Simulation summary

Crystal  Space group  Case  Method  Remark  Result
ditantalum silicide  I4/mcm  Ni_Ta, 1 in 16  AM05  -  density of states within about 0.4 eV of the Fermi level 0.580 states/eV per atom
Ca3RhZn3  P-1  -  DFT-PBEsol  -  density of states within about 0.4 eV of the Fermi level 0.604 states/eV per atom
TaMoSe3Te  Pmm2  -  r2SCAN+rVV10  doubtful: the cell's symmetry or starting geometry may have kept it from a lower structure  density of states within about 0.4 eV of the Fermi level 0.567 states/eV per atom
TaRhNi4  F-43m  -  PBEsol+SOC  -  density of states within about 0.4 eV of the Fermi level 1.154 states/eV per atom
NbS2  Cm  -  r2SCAN+D3(BJ)  -  density of states within about 0.4 eV of the Fermi level 0.697 states/eV per atom; shear modulus (Hill average) 28.99 GPa; Young's modulus (Hill average) 73.59 GPa; Poisson's ratio (Hill average) 0.269
Sr2Pd4GeBi3  P-4m2  -  DFT-r2SCAN  -  density of states within about 0.4 eV of the Fermi level 0.476 states/eV per atom
Ba3Pd7Ag2  C2/m  -  r2SCAN+SOC  -  density of states within about 0.4 eV of the Fermi level 0.267 states/eV per atom
V4AuC2S  P-6m2  -  DFT-HSE06  -  density of states within about 0.4 eV of the Fermi level 0.476 states/eV per atom
NbV2  P63/mmc  -  DFT-r2SCAN  -  density of states within about 0.4 eV of the Fermi level 1.012 states/eV per atom
NbPt9Zn2  P4/mmm  Al_Zn, 1 in 4  r2SCAN+SOC  -  density of states within about 0.4 eV of the Fermi level 0.544 states/eV per atom
Hf4NbC5  R-3m  P substituting for C (site 3 of 3), 1 in 20  DFT-PBEsol  -  density of states within about 0.4 eV of the Fermi level 0.225 states/eV per atom
LaPd4Ga  Cmmm  -  DFT-HSE06  -  density of states within about 0.4 eV of the Fermi level 0.274 states/eV per atom
W2MoSi5C8  R3m  N_C (site 7 of 8), 12.5% N  DFT-PBEsol  -  density of states within about 0.4 eV of the Fermi level 0.397 states/eV per atom
Ba4PtPd2  I-42d  neutral Pd-on-Pt antisite, 28-atom cell  DFT (LDA)  -  density of states within about 0.4 eV of the Fermi level 0.511 states/eV per atom
Sc3HfAl8  P3m1  V_Sc^{0} (next to 12 Al, 1 Hf and 3 Sc), 36-atom cell  optPBE-vdW  -  density of states within about 0.4 eV of the Fermi level 0.550 states/eV per atom
Sr3Pt4Zn4  I-43m  Ba substituting for Sr, 8.33% Ba  r2SCAN+SOC  -  density of states within about 0.4 eV of the Fermi level 0.345 states/eV per atom
Pd3Bi2MnO8  P-1  Sn_Bi, 1 in 4  DFT-PBEsol  -  density of states within about 0.4 eV of the Fermi level 0.179 states/eV per atom; spin polarisation near the Fermi level -2.45 %; net spin moment of the cell 5.716 μB; largest spin moment on one atom 2.446 μB
SrMg9Ag2  P6/mmm  Pb_Ag, 1 in 12  DFT-r2SCAN  -  density of states within about 0.4 eV of the Fermi level 0.361 states/eV per atom
TiIr3  P63/mmc  Nb_Ti, 1 in 6  TM  -  density of states within about 0.4 eV of the Fermi level 0.768 states/eV per atom
Ir2AlInO8  P-1  -  DFT-r2SCAN  -  density of states within about 0.4 eV of the Fermi level 0.442 states/eV per atom; energy of mixing from IrInO4 and IrAlO4 in the P21/c structure 26.43 meV/atom
MgScIr4Ga2  P4/mmm  V_Mg^{0}, 32-atom cell  MS1  -  density of states within about 0.4 eV of the Fermi level 0.339 states/eV per atom
SrRh2  P63/mmc  -  LAK  -  density of states within about 0.4 eV of the Fermi level 0.874 states/eV per atom
Hf3Te2  I4/mmm  Cd substituting for Hf (10-fold site), 1 in 15  MS0  -  density of states within about 0.4 eV of the Fermi level 0.533 states/eV per atom
Hf5TiC2N4  P-3m1  V_N^{0} (site 2 of 2), 36-atom cell  HISS  -  density of states within about 0.4 eV of the Fermi level 0.209 states/eV per atom